Computed values

At the r2SCAN+rVV10 level, the Ga₂AsP(100) [zincblende (110)]/SrMg₂As₂(0001) interface shows an interfacial work of separation of 0.851 J m-2, a shortest nearest-neighbour distance across the interface of 2.45 angstrom and a dipole-induced potential shift at the interface of 1.43 eV.
At the r2SCAN+rVV10 level, the Zr(0001)/hexagonal MoS₂(0001) interface (remark: this method failed a lab check: work of separation) shows an interfacial work of separation of 2.68 J m-2.
At the r2SCAN+rVV10 level, the ZnGeP₂(110)/CuCl(110) interface shows an interfacial work of separation of 1.08 J m-2, a shortest nearest-neighbour distance across the interface of 2.17 angstrom and a dipole-induced potential shift at the interface of 0.116 eV.
At the r2SCAN+rVV10 level, the Pt(111)/Zn₂PN₃(100) interface (remark: this method failed a lab check: work of separation) shows an interfacial work of separation of 2.09 J m-2.
At the r2SCAN+rVV10 level, the YB₂(10-11)/Y₅Si₃(10-10) interface shows an interfacial work of separation of 2.36 J m-2, a shortest nearest-neighbour distance across the interface of 2.02 angstrom and a work function difference (YB₂ minus Y₅Si₃) of -1.07 eV.
According to r2SCAN+rVV10, the Cu₂CdSiTe₄(001)/BaZrO₃(100) interface has an interfacial work of separation of 0.822 J m-2, a shortest nearest-neighbour distance across the interface of 1.93 angstrom and a dipole-induced potential shift at the interface of 0.322 eV.
According to r2SCAN+rVV10, the CuSe₂(010)/LiPd(10-11) interface has an interfacial work of separation of 2.60 J m-2, a shortest nearest-neighbour distance across the interface of 2.38 angstrom and a work function difference (CuSe₂ minus LiPd) of 1.48 eV.
At the r2SCAN+rVV10 level, the TiO₂(112) [I4₁/amd]/SrMoO₄(001) interface shows an interfacial work of separation of 1.31 J m-2, a shortest nearest-neighbour distance across the interface of 2.19 angstrom and a dipole-induced potential shift at the interface of 1.43 eV.